Q: What does GGA-PBEsol give for the band of the bend of CH bonded to two C and Hf (the 6th highest in wavenumber of 6 such; 3 modes per cell) at the reacting site after the step O-H* + O-Hf(C5H5)(NMe2)2* → (O)2Hf(C5H5)(NMe2)* + HNMe2 (earlier: HfCp(NMe2)3 binds at O-H and loses NMe2 as HNMe2) on amorphous SiO2 surface carrying 4.1 × 10¹⁴ OH/cm² (1.5 nm² cell) (remark: such values missed their lab check in r2SCAN+rVV10; one small patch, and a learned potential made the glass; the product may have lower forms)?
A: The ω_harm (intensity-weighted mean) is 805 1/cm.

Task: estimate the GGA-PBEsol result for the band of the Si-H stretch of SiH bonded to three Si (3 modes per cell) at the reacting site before the step SiHCl3(g) → SiHCl2* + Cl* (at two bonded surface atoms (bare Si and bare Si)) on otherwise H-terminated Si(110) (1.3 nm² cell).
Answer: ω_harm (intensity-weighted mean) 2084 1/cm